Calculated properties

r2SCAN+D3(BJ) gives S₇Sb₈Se₅ [Pm] a lattice parameter a of 11.29 Å, a lattice parameter b of 3.891 Å and a unit cell dimension c of 11.78 Å.
PET-OMAD-S (machine-learned potential) predicts that Bi2ZnS4 [I-42d] has a ΔEf of -0.45 eV per atom.
EAM (force field) gives PdNi [C2/m] a GH of 44.43 GPa, a Young's modulus (Voigt–Reuss–Hill average) of 121.7 GPa, a Poisson's ratio (Voigt–Reuss–Hill average) of 0.369, a vL (polycrystal) of 4.528 km/s, a transverse elastic wave velocity in the polycrystal of 2.062 km/s and an elastic-constant Debye temperature TD of 293.4 K.
rSCAN gives the (10-10) surface of NaSnSb [P63mc] (3.7 Å film) an E_vac − E_VBM of 4.76 eV.